Computed values

| Compound | Symmetry | Functional | Electronic density of states at the Fermi level N(E_F) [per eV per atom] |
|---|---|---|---|
| Tl₆PuO₁₂ | R3̄ | r2SCAN meta-GGA | 0.085 |
| Pd₉Al₂Te | P4/mmm | r2SCAN meta-GGA | 0.65 |
| Sr3YFe2O9 | P-3m1 | r2SCAN+U | 0.14 |
| K₃Ce₂ThSe₆ | C2/m | r2SCAN+rVV10 | 0.68 |
| Y₃Ni₄In₂ | C2/m | r2SCAN meta-GGA | 0.66 |
| Y₂Cu₂Ga | C2/c | r2SCAN meta-GGA | 0.47 |
| HfTaB₃ | Cmcm | r2SCAN meta-GGA | 0.14 |
| Hf₂Pd₂Zn₃ | C2/m | r2SCAN meta-GGA | 0.42 |
| Ca2Ni16In | R3m | r2SCAN meta-GGA | 1.07 |
| Nb₇Zn₆ | R3̄m | r2SCAN meta-GGA | 0.39 |
| Ti₆IrSn | Pm3̄ | r2SCAN meta-GGA | 1.08 |
| Ni₅Zn₂Al | I4/mmm | r2SCAN meta-GGA | 0.54 |
| ZnGa₂Al₂ | Ibam | r2SCAN meta-GGA | 0.30 |
| NdNiGa4 | Cmcm | r2SCAN meta-GGA | 0.32 |
| EuGe | Cmcm | r2SCAN meta-GGA | 0.76 |
| Cr3Ir5 | I4/mmm | r2SCAN meta-GGA | 0.68 |